Calculations on V₇O₁₂ (P1̄, triclinic) with r2SCAN+U yield a largest atomic moment of 1.52 μB and a lead of parallel spins over the best other order of 8 meV per magnetic atom.

Calculations on ordered Zr₀.₅Ti₀.₅F₃ (Fm3̄m, cubic) with r²SCAN yield a largest atomic moment of 1.27 μB, a magnetisation of 0.00 T and a lead of parallel spins over the best other order of -18.5 meV per magnetic atom.

With r²SCAN, we obtain for Fe2In3Ga3S12 (P63) a largest atomic moment of 3.31 μB, a magnetisation of 0.00 T and a size of the spin polarisation at Fermi level of 0.0 %.

With r²SCAN, we obtain for LaTi(BO₃)₂ (R3̄, rhombohedral) a largest atomic moment of 0.71 μB, a magnetisation of 0.10 T and a lead of parallel spins over the best other order of 0.0 meV per magnetic atom.